Simulation summary

Ca2Rh4CuAs3 (P-4m2, tetragonal) by r2SCAN -> Re εr at 633 nm wavelength -3.5, imaginary dielectric function ε2(633 nm) 15
Y2MgPt3Ge4 (P-4m2) by r2SCAN -> Re εr at 633 nm wavelength 1.7, imaginary dielectric function ε2(633 nm) 14
Ni3IrTe8 (C2/m, monoclinic) by r2SCAN+rVV10 -> Re εr at 633 nm wavelength -6.5, imaginary dielectric function ε2(633 nm) 21
Mn2Ni4GaAl (P4/mmm) by r2SCAN -> Re εr at 633 nm wavelength 0.64, imaginary dielectric function ε2(633 nm) 13
Zr3Rh4Si4 (Immm, orthorhombic) by r2SCAN -> Re εr at 633 nm wavelength 5.4, imaginary dielectric function ε2(633 nm) 22
ordered Ba0.2Ca0.8Ag (P4/mmm, tetragonal) by r2SCAN -> Re εr at 633 nm wavelength -5.5, imaginary dielectric function ε2(633 nm) 11
NbGa2Al (I-4m2, tetragonal) by r2SCAN -> Re εr at 633 nm wavelength 21, imaginary dielectric function ε2(633 nm) 27
CeFe2Ge2 (I4/mmm, tetragonal) by r2SCAN -> Re εr at 633 nm wavelength 0.03, imaginary dielectric function ε2(633 nm) 18
Li2PtH2 (Immm) by r2SCAN -> Re εr at 633 nm wavelength -6.7, imaginary dielectric function ε2(633 nm) 2.8
MgIrAl (P-62m, hexagonal) by r2SCAN -> Re εr at 633 nm wavelength -3.6, imaginary dielectric function ε2(633 nm) 23
Hf2Pd3Cu (P4mm, tetragonal) by r2SCAN -> Re εr at 633 nm wavelength 7.2, imaginary dielectric function ε2(633 nm) 6.9
Ni3Cu (C2/m) by r2SCAN -> Re εr at 633 nm wavelength -13, imaginary dielectric function ε2(633 nm) 18
HfZrCTe (R3m, rhombohedral) by r2SCAN -> Re εr at 633 nm wavelength 5.1, imaginary dielectric function ε2(633 nm) 15
Y3IrB7 (Cmcm, orthorhombic) by r2SCAN -> Re εr at 633 nm wavelength 7.8, imaginary dielectric function ε2(633 nm) 14
Zr2AuZn (P4/mmm, tetragonal) by r2SCAN -> Re εr at 633 nm wavelength -4.0, imaginary dielectric function ε2(633 nm) 14
ScPdGe (P-6m2, hexagonal) by r2SCAN -> Re εr at 633 nm wavelength 0.38, imaginary dielectric function ε2(633 nm) 25